Computed values

| compound | system | theory | remark | result |
|---|---|---|---|---|
| the Σ3 (55-7)/(-1-13)[1-10] asymmetric tilt grain boundary in fcc Ir | - | PBEsol + Landauer transport | the same calculation in r2SCAN missed its lab check | specific resistance (resistance × area) 0.499 fΩ m²; mean probability of electron backscattering into the (55-7) grain for incidence from that grain 48.6 %; mean probability of electron backscattering into the (-1-13) grain for incidence from that grain 51.2 %; Landauer conductance per unit area 0.9996 ×10¹⁵ S/m² |
| the asymmetric 78° grain boundary (-7 -4 5)/(-8 -1 -5) in θ-CuAl2 | - | PBEsol + Landauer transport | the same calculation in r2SCAN missed its lab check on pure metals' clean boundaries | specific resistance (resistance × area) 0.881 fΩ m²; mean probability of electron backscattering into the (-7 -4 5) grain for incidence from that grain 46.9 %; mean probability of electron backscattering into the (-8 -1 -5) grain for incidence from that grain 46.3 %; Landauer conductance per unit area 0.5291 ×10¹⁵ S/m² |
| the CsCl-type NiAl(110) / 3 atomic planes of Ta-terminated rock-salt TaN(111) / CsCl-type NiAl(110) junction | listed from the bottom up, matched at 8:11:8 surface cells, strained by up to 2.4%, each crystal's close-packed rows turned from the last one's by 8° then 8° | LAK + Landauer transport | the same calculation in r2SCAN missed its lab check on sharp joins of pure metals; an idealized interface | specific resistance (resistance × area) 1.67 fΩ m²; average electron reflection coefficient 63.1 %; Landauer conductance per unit area 0.3789 ×10¹⁵ S/m² |
| CoSi2/O/CoSi2 stack (fluorite (111) leads, both Si-terminated, 8.2 O atoms/nm²) | lower layer first, close-packed directions parallel, aligned electrodes | r2SCAN + Landauer transport | this method missed its lab check on sharp joins of pure metals; an idealized interface; a lower structure may exist | specific resistance (resistance × area) 4.71 fΩ m²; average electron reflection coefficient 79.6 %; Landauer conductance per unit area 0.1689 ×10¹⁵ S/m² |
| the Σ7 (321)[-111] symmetric tilt grain boundary in fcc Au | - | LAK + Landauer transport | the same calculation in r2SCAN missed its lab check | specific resistance (resistance × area) 0.234 fΩ m²; average electron reflection coefficient 17.1 %; Landauer conductance per unit area 0.7308 ×10¹⁵ S/m² |
| Σ51 (551)[1-10] symmetric tilt grain boundary in fcc Ag | - | PBEsol + Landauer transport | the same calculation in r2SCAN missed its lab check | specific resistance (resistance × area) 0.138 fΩ m²; average electron reflection coefficient 11.1 %; Landauer conductance per unit area 0.7998 ×10¹⁵ S/m² |
| interlayer of boron (8.1 atoms/nm²) sandwiched between two (111) surfaces of L1_2-ordered Al3Sc | lower layer first, close-packed directions parallel, aligned electrodes | PBEsol + Landauer transport | the same calculation in r2SCAN missed its lab check on sharp joins of pure metals; an idealized interface; a lower structure may exist | specific resistance (resistance × area) 1.71 fΩ m²; average electron reflection coefficient 48.0 %; Landauer conductance per unit area 0.2813 ×10¹⁵ S/m² |
| the (21-31) twin boundary in AlB2-type TiB2 | - | r2SCAN + Landauer transport | this method missed its lab check on pure metals' clean boundaries | specific resistance (resistance × area) 4.49 fΩ m²; average electron reflection coefficient 60.8 %; Landauer conductance per unit area 0.1355 ×10¹⁵ S/m² |
| Σ77 (645)[11-2] symmetric tilt grain boundary in CsCl-type IrAl | - | PBEsol + Landauer transport | the same calculation in r2SCAN missed its lab check on pure metals' clean boundaries; may not be converged | specific resistance (resistance × area) 5.72 fΩ m²; average electron reflection coefficient 65.1 %; Landauer conductance per unit area 0.1138 ×10¹⁵ S/m² |
| hcp Ru(0001) / 4 atomic planes of hcp Ti(0001) / hcp Ru(0001) junction | stack listed bottom to top, 16:13:16 surface unit cells, maximum strain 1.5%, twist between close-packed rows of successive crystals 14° then 14° | PBEsol + Landauer transport | the same calculation in r2SCAN missed its lab check on sharp joins of pure metals; an idealized interface | specific resistance (resistance × area) 1.56 fΩ m²; average electron reflection coefficient 72.3 %; Landauer conductance per unit area 0.4642 ×10¹⁵ S/m² |
| fcc Cu(111) / ≈10 Å melt-quenched a-W2N / fcc Cu(111) | lowest-energy of 3 small structures, listed bottom→top, close-packed directions aligned, lower and upper leads twinned | PBEsol + Landauer transport | the same calculation in r2SCAN missed its lab check on sharp joins of pure metals; a learned potential made the glass | specific resistance (resistance × area) 2.42 fΩ m²; average electron reflection coefficient 73.0 %; Landauer conductance per unit area 0.3010 ×10¹⁵ S/m² |
| (41-52) twin boundary of HCP Ru | - | r2SCAN + Landauer transport | this method missed its lab check | specific resistance (resistance × area) 0.707 fΩ m²; average electron reflection coefficient 51.6 %; Landauer conductance per unit area 0.7309 ×10¹⁵ S/m² |
| asymmetric 51.7° grain boundary (6 -8 5)/(2 0 -1) (Σ25) in fluorite NiSi2 | - | r2SCAN + Landauer transport | this method missed its lab check on pure metals' clean boundaries | specific resistance (resistance × area) 3.09 fΩ m²; mean probability of electron backscattering into the (6 -8 5) grain for incidence from that grain 64.2 %; mean probability of electron backscattering into the (2 0 -1) grain for incidence from that grain 61.8 %; Landauer conductance per unit area 0.2037 ×10¹⁵ S/m² |
| the bcc Mo(110) / 1 atomic plane of rock-salt TiN(001) / bcc Mo(110) junction | listed from the bottom up, matched at 7:5:7 surface cells, strained by up to 2.6%, each crystal's close-packed rows turned from the last one's by 9° then 9° | PBEsol + Landauer transport | the same calculation in r2SCAN missed its lab check on sharp joins of pure metals; an idealized interface; a layer is distorted or partly rebuilt | specific resistance (resistance × area) 1.21 fΩ m²; average electron reflection coefficient 60.1 %; Landauer conductance per unit area 0.4977 ×10¹⁵ S/m² |
| CsCl-type RhAl(110) / Si-terminated fluorite NiSi2(111) junction | listed from the bottom up, strained by up to 1.4%, each crystal's close-packed rows turned from the last one's by 9° | PBEsol + Landauer transport | the same calculation in r2SCAN missed its lab check on sharp joins of pure metals; an idealized interface | specific resistance (resistance × area) 3.99 fΩ m²; mean electron reflection coefficient for incidence from the bottom RhAl layer 60.7 %; R̄ for electrons incident from the upper NiSi2 72.4 %; Landauer conductance per unit area 0.1669 ×10¹⁵ S/m² |
| the Σ3 (11 11 -7)/(-1 -1 17)[1-10] asymmetric tilt grain boundary in fcc Al | - | LAK + Landauer transport | the same calculation in r2SCAN missed its lab check; may include another fault beside the boundary; a lower structure may exist | specific resistance (resistance × area) 0.243 fΩ m²; mean probability of electron backscattering into the (11 11 -7) grain for incidence from that grain 23.2 %; mean probability of electron backscattering into the (-1 -1 17) grain for incidence from that grain 27.5 %; Landauer conductance per unit area 1.043 ×10¹⁵ S/m² |